DFT results

Within r2SCAN, Er1 Ga1 [Cmcm] is found to have a bare conduction-electron plasma energy E_p of 3.40 eV, a smallest principal Drude plasma energy ħω_p of 2.78 eV, an energy of the lowest plasmon mode of 13.83 eV, an opaque-surface solar absorptance α_sol of 50 %, a luminous transmittance of a 10 nm thick film of 33 % and a width of the hyperbolic frequency range of 0.00 eV.